amorphous indium-zinc oxide (1:3 In:Zn), O atom (bonded to 4 Zn; 3.06 Å from the defect) at interstitial H (charge -1; as H on metal; nearest metals Zn at 1.6 Å, In at 1.9 Å, Zn at 2.4 Å, Zn at 3.1 Å and Zn at 3.4 Å) by r²SCAN (remark: not checked against measurements; a learned potential made the glass; usually not the lowest form at this charge; without the cell's charged background, about 0.2 eV higher per unit of positive charge; with the core hole its sign may differ) -> initial-state O 1s core-level shift (CLS) from the mean O binding energy in the defect-free film 0.05 eV, ΔE$_{B}$(O 1s, initial state) with respect to the same site in the defect-free cell 0.09 eV
reaction Si2H6* → 2 SiH3* on Si-terminated PtSi(011) (axes b < a < c) precovered with 3.8 CH3 per nm², cell cross-section 1.58 nm^2 by RPBE//rev-vdW-DF2 (remark: not checked against measurements) -> energy of reaction with all species adsorbed separately -1.27 eV
Si–N bond cleavage by aqueous H$_{2}$F$_{3}$⁻ in the silicon nitride cluster model Si(NH$_{2}$)$_{2}$(OH)-NH$_{2}$, microsolvated by 3 extra waters, 1 mol/L etchant, associative route by DLPNO-CCSD(T)/CBS//B3LYP-D4 plus ωB97M-V/SMD solvation (remark: this method missed its lab check) -> free energy of the pre-reaction complex with respect to the isolated reactants at 25 °C 4.7 kJ/mol, activation free energy from the separated reactants to the first transition state (Si–F bond formation) at 25 °C 16.3 kJ/mol, Gibbs free energy of the first intermediate (adduct) relative to the separated reactants at 25 °C -46.9 kJ/mol, ΔG(IM2) relative to isolated reactants (adduct, T = 25 °C) -45.0 kJ/mol, ΔG of TS2 vs. separated reactants (Si–N cleavage, 25 °C) -27.6 kJ/mol, ΔG$_{PC}$ relative to isolated reactants (T = 25 °C) -102.5 kJ/mol
gold dialuminide [Fm$\bar{3}$m], K$_{\mathrm{Au}}$, chemical-potential range limited by precipitation of the pure elements or by vacancies forming spontaneously, without other compounds as competing phases by r²SCAN (remark: not checked against measurements) -> dissolution energy of K from bulk K (Au-rich) 5.50 eV, dissolution energy of K from bulk K (Al-rich) 4.05 eV
monoclinic ZrO2 [P21/c], Pt on Zr's site, net spin 1 μB at charge -1 and 0 μB at charge -2, in a metastable form at charge -1 by HSE (remark: one charge is never the lowest (negative U); such energies were too low in their lab check) -> photon energy of vertical emission on electron capture at charge -1, if radiative 1.98 eV, vertical optical ionization energy, electron to the conduction band, initial charge state -2 4.04 eV
alpha-quartz silicon(IV) oxide [P3$_{2}$21], (Sn$_{\mathrm{Si}}$–Li$_{\mathrm{i}}$) defect complex, charge 0, spin 1/2, about C1 symmetry, nucleus: Sn with 4 O at 1.96 to 2.11 Å, part of the defect and with the most spin by r2SCAN on HSE06 geometries (remark: the isotropic part lacks core polarization) -> isotropic component of the tin-119 hyperfine tensor -16213 MHz, anisotropic ¹¹⁹Sn hyperfine coupling constant b (A∥ = a + 2b) -204 MHz
SiCl$_{3}$CH$_{2}$CHCH$_{2}$ on a NiSi(010) surface terminated by both Ni and Si atoms (indexed with b < a < c) by rev-vdW-DF2 (remark: this method missed its lab check on binding energies) -> harmonic ΔG$_{ads}$ at 200 °C, 10 Pa -0.56 eV, harmonic ΔG$_{ads}$ at 300 °C, 10 Pa -0.25 eV, harmonic ΔG$_{ads}$ at 400 °C, 10 Pa 0.06 eV
Ir_Rh defect 2.2 Å below the Rh(111) surface by rev-vdW-DF2 -> signed vertical distance of Ir above the clean slab's top atoms -2.14 Å, displacement Δr of Ir from its nominal lattice site 0.01 Å, nearest-neighbor Ir–Rh distance 2.65 Å, net charge on iridium (Bader partitioning) -0.06 e, largest shift in a host atom's position 0.01 Å
adsorbed Ru(CH$_{3}$C(O)CHC(CH$_{2}$)O) on RuAl(110) with mixed Al/Ru termination by optB88-vdW//rev-vdW-DF2 (remark: the same calculation in rev-vdW-DF2 missed its lab check) -> energy of formation from Ru(s), CH$_{4}$(g), H$_{2}$O(g) and H$_{2}$(g) 5.01 eV
2H-aluminium nitride, (Ti$_{\mathrm{Al}}$–H$_{\mathrm{i}}$) defect complex, charge -1, spin 1/2, about Cs symmetry, nucleus: Al with 4 N at 1.85 to 1.91 Å, 3.25 Å from the atom with the most spin, mean of 2 alike by r2SCAN on HSE06 geometries (remark: the isotropic part lacks core polarization) -> a$_{iso}$(²⁷Al) 3.48 MHz, ²⁷Al dipolar hyperfine coupling b (A$_{∥}$ = a$_{iso}$ + 2b) 0.53 MHz
Ni3Al [Pm-3m], He trapped at a vacancy of Al, He next to 12 Ni, including the vacancy's formation, He taken from He gas, removed Al referred to the pure element by r²SCAN (remark: not checked against measurements; run without spin, though r2SCAN would give the crystal moments) -> energy of solution ΔE$_{sol}$ (ZPE not included) 5.45 eV, ZPE-corrected solution energy 5.53 eV
diamond (Fd-3m) with Te on 0.781% of the C sites (1.4×10²¹ cm⁻³), periodic array of neutral dopants, at the undoped r2SCAN lattice, site symmetry 3m, no spin-orbit coupling by HSE06 on r2SCAN geometries (remark: not checked against measurements; another form is close in energy, and other methods may prefer it) -> ΔE$_{VBM}$ (doped minus undoped, host cores aligned) 0.054 eV, spectral weight P$_{Km}$(k) of the valence band edge state 93 %, atom-projected weight of Te at the valence band edge E$_{V}$ 3.9 %, ΔE$_{C}$ on doping (host-core aligned) -0.048 eV, Bloch spectral weight of the CB edge 78 %, Te share of the CB edge 9.9 %
aluminium [Fm$\bar{3}$m], Mo randomly substituted for Al, defect-to-lattice-site ratio 2.9:100, frozen ions, orientationally averaged by PBEsol + Kubo-Greenwood -> ρ$_{0}$ 20.7 μΩ·cm, specific residual resistivity of the defects ρ$_{0}$/c 7.2 μΩ cm per % of sites
C diffusion along the Σ13 (431)[$\bar{1}$11] STGB in bcc Mo by RPBE (remark: the same calculation in r2SCAN missed its lab check) -> ΔE$_{sub}$ of C relative to the most stable C state there 1.28 eV, energy of the C interstitial relative to the lowest-energy C configuration there 0.00 eV
β-Si$_{3}$N$_{4}$(0001) terminated with 6.0 NH$_{2}$ and 6.0 NH groups per nm², reaction N-Zr(NH2)(NMe2)2* + NH3 → N-Zr(NH2)2(NMe2)* + HNMe2 (co-reactant's ligand exchange; following N-H* + Zr(NMe2)4 → N-Zr(NMe2)3* + HNMe2 and then N-Zr(NMe2)3* + NH3 → N-Zr(NH2)(NMe2)2* + HNMe2; the grafted Zr is bonded to one NH and one NH2 of the surface), slab area 1.50 nm² per cell by r2SCAN+rVV10 (remark: this method missed its lab check on barriers) -> E$_{a}$ (from the adsorbed state) 0.84 eV, relative energy of the TS (separated reactants = 0) 0.26 eV, reverse energy barrier from the product state before desorption 0.74 eV, effective activation barrier E$_{eff}$ (maximum height of any state above any preceding state, desorption included) 1.01 eV
amorphous In-Zn oxide (In:Zn = 2:1), In atom (bonded to 5 O and 1 H; to 6 O without the defect; 2.40 Å from the defect) at an O vacancy holding two H (charge 0; as two H on metals; the missing O was bonded to 4 In; nearest metals In at 1.7 Å, In at 2.4 Å, In at 2.4 Å, In at 2.8 Å and Zn at 3.7 Å) by LAK on r2SCAN geometries (remark: such values missed their lab check, which had only other elements; a learned potential made the glass; includes a lasting rearrangement of the glass) -> ¹¹⁵In C_Q -88 MHz
aqueous-phase TS2 for Si-N bond dissociation of the silicon nitride cluster Si(NHSiH$_{3}$)(OH)$_{2}$-NHSiH$_{3}$ by HF accompanied by H$_{3}$O⁺, 3 further explicit waters, etchant at 1 mol/L, its parts already together, associative path; at this point: H transfer by ωB97M-V/SMD//B3LYP-D4 -> Si(central)–N(leaving) Wiberg index 0.43, IAO partial charge of the leaving nitrogen atom -0.94 e
HF-modified Si(100) (3.4 HF nm⁻² added to the bare p(2×2) buckled-dimer surface), recoil ejection of H from the surface, H atom 0.08 Å below the topmost atom, with 1 H-Si bond to the surface, recoil along the outward surface normal, 1.18 nm² cell, 0 K by r2SCAN molecular dynamics (remark: not checked against measurements) -> estimated asymptotic outward kinetic energy of H for an initial recoil energy of 3.698 eV 0.09 eV, estimated asymptotic outward kinetic energy of H for an initial recoil energy of 5.192 eV 1.64 eV
amorphous In-Ga-Zn oxide (In:Ga:Zn = 2:1:1), O atom (bonded to 2 In and 2 Zn; 2.81 Å from the defect) at interstitial H (charge +1; as a hydroxyl; nearest metals Zn at 2.5 Å, In at 2.6 Å, Zn at 2.7 Å, Ga at 2.9 Å and Zn at 2.9 Å) by LAK on r2SCAN geometries (remark: such values missed their lab check; a learned potential made the glass; includes a lasting rearrangement of the glass) -> ¹⁷O quadrupole coupling constant (C_Q) 2.72 MHz
Ga_Si substitutional defect near the SiO$_{2}$/Al$_{0.25}$Ga$_{0.75}$N interface, polar-face model, 2.0 Å from the N-face Al$_{0.25}$Ga$_{0.75}$N (000$\bar{1}$) interface (interface 2) into the amorphous SiO$_{2}$, bonded to 1 N + 3 O by r²SCAN (remark: one site in one model; one charge is only metastable; not converged with the cell's size; a broken-symmetry spin state; the same calculation in HSE06 missed its lab check) -> thermodynamic charge transition level ε(+1/0) referenced to the Al$_{0.25}$Ga$_{0.75}$N valence band maximum -0.24 eV
interstitial H near the interface of amorphous Al2O3 on SnO(001), 0.4 Å deep in the amorphous Al$_{2}$O$_{3}$ measured from interface #1, number of bonds: 1 to O for charge +1 e, 1 to Sn for charge -1 e by HISS (remark: one site in one model; shallow levels aren't counted) -> stable charge state across the SnO band gap 1 e
a free-standing (101) film of 4 cation layers cut from anatase (I41/amd) TiO2, 2×1 cell, with 1 × (3 O replaced by 2 N) on each face per 39 Å² cell by r2SCAN+rVV10 (remark: not checked against measurements; the k-mesh can miss a band edge) -> ionization energy averaged over both surfaces 6.34 eV, average electron affinity (EA) of the top and bottom surfaces 3.97 eV, theoretical band gap (counting any surface states) 2.4 eV
non-crystalline In–Ga–Zn oxide with [In]:[Ga]:[Zn] = 1:3:6, O atom (bonded to 2 Ga and 2 Zn; to 2 Ga and 1 Zn without the defect; 3.19 Å from the defect) at interstitial H (charge +1; as a hydroxyl; nearest metals Ga at 2.4 Å, Ga at 2.5 Å, Zn at 2.6 Å, Zn at 2.7 Å and Ga at 2.9 Å) by r²SCAN (remark: not checked against measurements; a learned potential made the glass; without the cell's charged background, about 0.2 eV higher per unit of positive charge; with the core hole its sign may differ) -> initial-state O 1s core-level shift (CLS) from the mean O binding energy in the defect-free film 0.14 eV, ΔE$_{B}$(O 1s, initial state) with respect to the same site in the defect-free cell 0.02 eV
non-crystalline Ga$_{2}$O$_{3}$, Ga atom (bonded to 4 O at 1.82 to 1.93 Å), pristine structure from quench run 6 by r2SCAN with semicore states (remark: such values missed their lab check; a learned potential made the glass) -> ⁷¹Ga quadrupole coupling C_Q (eQV_zz/h) -21.2 MHz
one scandium atom replacing silicon 2.1 Å into CsCl-type RuSi from the (110) facet terminated by ruthenium and silicon by r2SCAN+rVV10 on rescaled rev-vdW-DF2 geometries (remark: the same calculation in rev-vdW-DF2 missed its lab check on pure metals) -> reaction energy ΔE for host + Sc(s) → Sc-substituted host + Si(s) -0.71 eV, energy change on moving the impurity to this site from an equivalent site 4.2 Å below the surface 0.08 eV
the gas-phase protolysis Ru(acac)2(CO)2 + HCl → Ru(acac)Cl(CO)2 + Hacac, Hacac: acetylacetone (enol), acac: acetylacetonate by ωB97X-D3(BJ) -> reacting Ru-O bond length in reactant 1 2.05 Å, Mayer bond order in reactant 1 of the Ru–O bond involved in the reaction 0.96, Hirshfeld atomic charge on ruthenium in reactant 1 0.45 e, r(H-Cl) for the reacting bond of reactant 2 1.28 Å, H–Cl Mayer bond order in the second reactant (reacting bond) 0.99
unmodified NiAl (110) surface, ordered monolayer of the thiol C11H24S (R-SH → RS* + ½ H2, R = undecyl), 3.46 molecules/nm², 2 per cell by BEEF-vdW on rev-vdW-DF2 geometries (remark: not checked against measurements) -> reaction energy per molecule relative to the uncoated surface and gas-phase molecules (negative = favorable) -1.63 eV, work function of the surface without the monolayer 4.89 eV
fluorine interstitial close to the amorphous Al$_{2}$O$_{3}$/amorphous InGaZnO$_{4}$ interface, a-InGaZnO$_{4}$, 6.3 Å from interface 2, bonding 2 In (charge +1) / 2 In + 1 Zn (charge -1) by TASK (remark: one site in one model; includes a wider rearrangement of the stack; involves a charge at which the stack's own anions bond to each other; the defect moves or rebonds away from this site; not converged with the cell's size; its depth differs with its charge; the same calculation in HSE06 missed its lab check) -> effective correlation energy U_eff at charge state 0 -1.04 eV
inward diffusion of B at the TiN(100) surface, 1.4 B atoms per nm², from the lowest-energy adsorption site to the lowest-energy subsurface site at depth ≤ 2.15 Å by rev-vdW-DF2 + harmonic transition-state theory (remark: not checked against measurements; magnetic, but relaxed without spin; the highest saddle may be that of a move along the surface; the saddle leads to a state with a displaced host atom) -> log₁₀[k(200 °C)/s⁻¹] -15.8, log₁₀[k(300 °C)/s⁻¹] -10.9, log₁₀[k(400 °C)/s⁻¹] -7.4
a Si dangling bond (backed by two O and one Si) with added S near the interface of SiO2 on Si0.75Ge0.25(110) strained to Si, 1.4 Å into the amorphous SiO2 from interface 1 by HSE (remark: one site in one model; the passivant also bonds to other atoms) -> spin-only total magnetic moment of the supercell, charge state +1 0.00 μB, d$_{min}$ of the S atom (bond to Si, q = +1) 2.178 Å, IAO charge on the sulfur atom (q = +1) -0.24 e
a free-standing (010) film of 10 cation layers cut from θ (C2/m) Al2O3, indexed on a 11.8 × 2.9 × 5.6 Å cell, with 3 HF taken up on each face per 64 Å² cell by one-shot HSE06 on r2SCAN+rVV10 orbitals and geometries (remark: not checked against measurements; sensitive to the arrangement of H; the k-mesh can miss a band edge) -> bulk-referenced electron affinity (average of the two surfaces) 2.55 eV
single-layer WSe$_{2}$ with an amorphous HfO$_{2}$ overlayer, Hf atom (bonded to 4 O at 1.94 to 2.16 Å, 1 H at 2.17 Å and 1 Se at 3.26 Å; bonded to the added H; 1.5 Å into the amorphous HfO2 from the interface) at an O vacancy with added H (charge +1; 1.9 Å into the amorphous HfO2 from the interface) in a stack by HSE06 on HSE06+D3(BJ) geometries (remark: one small model of the interface) -> net charge on Hf from ground-state IAO population analysis 1.48 e